Relaxed structures from a DFT study of Ta on Zr's site next to Y on Zr's site in ZrO2 (P21/c)

They can include metastable forms, forms that only their symmetry keeps from distorting, and reference structures, such as a clean host or a free molecule. Many lattices were held, and may come from another functional. Learned potentials proposed many of the starting structures, and made any amorphous part.

A supercell with the defect (96 O, 1 Ta, 1 Y and 46 Zr atoms, charge +1, net moment 1 μB), relaxed in HSE06:
144
Lattice="-4.2917 -10.4497 -5.2508 4.2917 -10.4497 5.2508 -11.1685 5.2249 5.2802" pbc="T T T"
Zr -3.375 -10.233 -3.719
O -4.916 -9.076 -2.751
O -4.511 -11.773 -2.517
O -4.471 -6.531 -2.495
O -2.623 -14.769 -1.843
O -7.797 -9.556 -1.828
O -2.613 -9.552 -1.832
O -2.596 -4.301 -1.831
Zr -6.07 -10.649 -1.527
Zr -6.076 -5.461 -1.507
Zr -3.817 -13.279 -1.102
Zr -8.985 -8.059 -1.072
Zr -3.807 -8.06 -1.087
O -7.261 -12.154 -0.804
O -2.104 -12.163 -0.782
O -12.421 -6.934 -0.766
O -7.276 -6.935 -0.763
O -2.105 -6.929 -0.793
O -1.978 -17.336 -0.712
O -0.272 -19.69 -0.18
O -5.384 -14.384 -0.126
O -0.211 -14.399 -0.119
O -10.548 -9.183 -0.087
O -5.387 -9.179 -0.126
O -0.225 -9.179 -0.139
O -10.541 -3.96 -0.115
O -5.382 -3.969 -0.121
O -0.234 -3.941 -0.122
O -4.926 -11.712 0.121
O -10.09 -6.499 0.149
O -4.94 -6.5 0.129
O -3.038 -13.989 0.785
O -8.207 -8.741 0.81
O -3.05 -8.739 0.789
O -13.391 -3.499 0.811
O -8.21 -3.528 0.789
O -3.05 -3.473 0.784
Zr -1.198 -17.981 1.122
Zr -6.485 -12.834 1.099
Zr -1.346 -12.844 1.108
Zr -11.648 -7.618 1.13
Zr -6.499 -7.617 1.119
Zr -1.343 -7.607 1.093
Zr -11.647 -2.393 1.114
Zr -6.526 -2.414 1.105
Zr -1.336 -2.386 1.104
Zr -4.261 -15.452 1.527
Zr 0.946 -15.42 1.531
Zr -9.398 -10.232 1.543
Zr -4.239 -10.233 1.533
Zr 0.904 -10.245 1.524
Zr -9.41 -5.011 1.546
Zr -4.257 -5 1.53
Zr 0.891 -5 1.525
Zr -4.357 0.131 1.587
O -7.687 -11.347 1.842
O -2.588 -6.128 1.83
O -2.542 -0.842 1.783
O -2.565 -16.667 1.859
O -2.537 -11.362 1.852
O -12.852 -6.124 1.864
O -7.702 -6.13 1.862
O -7.688 -0.905 1.86
O -5.812 -14.337 2.502
O -0.655 -14.331 2.512
O -10.953 -9.1 2.523
O -5.802 -9.111 2.512
O -0.649 -9.146 2.462
O -10.974 -3.883 2.514
O -5.826 -3.875 2.519
O -0.669 -3.842 2.5
O -5.845 1.341 2.557
O -0.272 -6.481 2.669
O -5.37 -17.024 2.77
O -10.516 -11.816 2.763
O -5.356 -11.798 2.751
O -0.189 -11.796 2.765
O -10.518 -6.564 2.78
O -5.369 -6.563 2.766
O -10.504 -1.349 2.762
O -5.367 -1.34 2.766
O -8.632 -14.771 3.422
O -3.474 -14.782 3.41
O -8.635 -9.558 3.445
O -3.468 -9.551 3.427
O -8.639 -4.322 3.436
O -3.495 -4.315 3.416
O -8.647 0.883 3.449
O 1.796 -9.663 3.469
Zr -6.926 -15.903 3.741
Zr -12.063 -10.651 3.749
Zr -6.923 -10.676 3.736
Zr -1.765 -10.666 3.746
Zr -6.931 -5.442 3.745
Zr -1.798 -5.432 3.724
Zr -12.079 -5.444 3.76
Zr -12.062 -0.222 3.751
Zr -6.95 -0.222 3.77
Zr 0.458 -13.294 4.145
Y 0.483 -7.986 4.113
Zr -9.821 -13.291 4.156
Zr -4.682 -13.29 4.15
Zr -9.824 -8.053 4.17
Zr -4.675 -8.062 4.158
Zr -9.841 -2.835 4.171
Zr -4.687 -2.835 4.176
Zr -9.82 2.383 4.184
O 2.247 -12.128 4.4
O -8.107 -12.186 4.462
O -2.973 -12.167 4.47
O -8.124 -6.923 4.499
O -2.967 -6.95 4.464
O -8.129 -1.725 4.5
O -6.248 -9.182 5.141
O -1.096 -9.238 5.231
O -6.249 -3.956 5.158
O -0.639 -11.767 5.386
O -10.83 -11.709 5.422
O -5.788 -11.724 5.385
O -10.935 -6.491 5.417
O -5.783 -6.499 5.409
O -0.683 -6.455 5.407
O -10.938 -1.265 5.378
O -5.798 -1.273 5.394
O -10.975 3.99 5.362
O -3.91 -3.511 6.048
O -9.052 -8.704 6.073
O -3.924 -8.738 6.059
O -9.084 -3.513 6.097
O -9.074 1.729 6.066
O 1.346 -8.791 6.158
Zr -7.333 -7.626 6.368
Zr -2.211 -7.626 6.367
Zr -7.373 -2.399 6.385
Zr -5.106 -10.238 6.788
Zr -5.103 -4.999 6.791
O -8.525 -11.33 7.108
O -3.421 -6.137 7.108
O -8.57 -0.907 7.124
O -8.493 -6.097 7.157
O -6.655 -9.094 7.774
O -6.714 -3.936 7.799
O -6.264 -6.535 8.073
Ta -7.789 -5.477 8.996
